First-principles data

ωB97M-V//r²SCAN+rVV10 run on amorphous SiO2 with 4.1×10¹⁴ OH/cm², reaction O-H* + Ru(EtCp)2 → O-Ru(EtCp)* + EtCpH (Ru(EtCp)2 = bis(ethylcyclopentadienyl)ruthenium) at a full inhibitor layer of (3-aminopropyl)triethoxysilane (bound by APTES + H* → SiC7H18NO2* + C2H6O; 1.4 per nm²), A = 1.45 nm² per cell (remark: not checked against measurements; an unconfirmed saddle; one patch of a glass that a learned potential made; the slab has a lower form) finished: apparent barrier (transition state vs. separated reactants) = 1.90 eV, Ea from the adsorbed state = 2.89 eV
HSE06-D3(BJ)//r²SCAN+rVV10 run on amorphous HfO2 with 6.7×10¹⁴ OH/cm², reaction [C2H5O]* + HfCp(NMe2)3 → NMe2* + [C2H5O]Hf(C5H5)(NMe2)2 (HfCp(NMe2)3 = (cyclopentadienyl)tris(dimethylamido)hafnium) at a full inhibitor layer of ethanol (bound by EtOH + OH* → C2H5O* + H2O; 5.9 per nm²), less one molecule per cell,, A = 1.19 nm² per cell (remark: not checked against measurements; a higher saddle may lie on the way; from a constrained structure, not a true saddle; one patch of a glass that a learned potential made; the constraint may raise the top) finished: apparent barrier (transition state vs. separated reactants) = 2.00 eV, Ea from the adsorbed state = 3.01 eV
optB88-vdW//r²SCAN+rVV10 run on pristine Cu(111), reaction RuCp2 → C10H9Ru* + H* (by C-H scission; RuCp2 = bis(cyclopentadienyl)ruthenium) at a full inhibitor layer of 3-hexyne (bound by hexyne → C6H9* + ½ H2; 2.7 per nm²), less one molecule per cell,, A = 1.48 nm² per cell (remark: not checked against measurements; an unconfirmed saddle; the inhibitors move aside, over an unknown barrier) finished: apparent barrier (transition state vs. separated reactants) = 0.55 eV, Ea from the adsorbed state = 1.54 eV, ΔETS, inhibited minus uninhibited surface, each at its best site = 0.14 eV
optB88-vdW//r²SCAN+rVV10 run on amorphous Al2O3 with 7.2×10¹⁴ OH/cm², reaction OH* + BuCCH → C6H9* + H2O (BuCCH = 1-hexyne), A = 1.11 nm² per cell (remark: r2SCAN+rVV10 missed its lab check on barriers; one patch of a glass that a learned potential made; the slab has a lower form) finished: apparent barrier (transition state vs. separated reactants) = 0.33 eV
RPBE//r²SCAN+rVV10 run on bare (100) face of TiN, reaction RuO4 → RuO2* + O* + O* (in which further bonds part too), A = 1.16 nm² per cell (remark: r2SCAN+rVV10 missed its lab check on barriers; a higher saddle may lie on the way; other bonds change too) finished: apparent barrier (transition state vs. separated reactants) = -4.19 eV
HSE06-D3(BJ)//r²SCAN+rVV10 run on β-Si3N4(0001) with 6.0 OH/nm² and 6.0 NH/nm², reaction N-H* + Hf(NO3)4 → N-Hf(NO3)3* + HNO3, A = 1.50 nm² per cell (remark: r2SCAN+rVV10 missed its lab check on barriers; other bonds change too; the slab has a lower form) finished: apparent barrier (transition state vs. separated reactants) = 0.69 eV
r²SCAN on r²SCAN+rVV10 geometries run on HfAl2O5 in non-crystalline form, reaction Al-O + NH3 → Al-NH2 + H-O of one molecule with one Al-O bond, local geometry of one bond selected for a low transition state: length 1.8 Å, Al–O–Al angles involving it 120° and 131°, 4 O nearest neighbours at the attacked Al, 3 Al at the leaving O (remark: barely checked against measurements; a learned potential made the glass; other bonds change too; probably about 0.2 eV too low, to judge by coupled cluster on molecules; the search is unsure in glasses with a metal; includes a lasting rearrangement of the glass) finished: transition-state energy relative to the gas-phase molecule and pristine glass = 0.89 eV
PBE0-D3(BJ) on r²SCAN+rVV10 geometries run on Hf2Si2O5N2 in non-crystalline form, reaction Si-O + H2O → Si-OH + H-O of one molecule with one Si-O bond, lowest among the bonds of this kind examined (remark: barely checked against measurements; a learned potential made the glass; probably about 0.2 eV too low, to judge by coupled cluster on molecules; the search is unsure in glasses with a metal; the attacked bond doesn't fully break) finished: transition-state energy relative to the gas-phase molecule and pristine glass = -0.04 eV